formula	case	theory	remark	result
clean Si(100)-p(2×2) buckled-dimer surface after addition of 6.8 HBr per nm²	recoil ejection of SiBr3(SiH) from the surface, 1.18 nm² cell, 0 K, one simulation of a 7.341 eV kick along the outward normal to the whole SiBr3(SiH) unit, which is anchored by 2 Si-Si bonds and whose Si sits 3.10 Å below the top atom	r2SCAN molecular dynamics	-	F_restoring on SiBr3(SiH) at t = 453.15 fs 0.07 eV/Å; F_restoring on SiBr3(SiH) at t = 614.63 fs 0.07 eV/Å
a-InGaZnO (In:Ga:Zn = 10:1:1)	O atom (bonded to 3 In and 1 Zn; 3.30 Å from the defect) at interstitial H (charge +1; as a hydroxyl; nearest metals Zn at 2.5 Å, In at 2.8 Å, In at 2.9 Å, In at 3.0 Å and In at 3.0 Å)	LAK on r2SCAN geometries	such values missed their lab check; a learned potential made the glass; the structure isn't a minimum in HSE06; includes a lasting rearrangement of the glass	oxygen-17 quadrupolar coupling C_Q 1.81 MHz